{"compound": "α-Ga2O3 (R-3c) with Ta/(Ta+Ga) = 6.25% (2.6×10²¹ cm⁻³)", "system": "neutral dopants arranged periodically, fixed undoped r2SCAN cell, without spin-orbit interaction", "method": "DFT-r2SCAN", "remark": "not checked against measurements; dopant states pin the Fermi level, so the carrier count is an estimate", "minority-channel Ta d-level centroid in the conduction band, E − E_VBM [eV]": 6.34, "lower band edge of the minority-spin Ta d states inside the conduction band, above EV [eV]": 5.92, "upper edge of the minority-spin tantalum d level in the conduction band above the valence-band maximum [eV]": 6.79, "occupancy of the minority-spin Ta d level in the conduction band [%]": 0.0, "Ta site projection of the spin-minority Ta d-derived conduction-band state [%]": 63}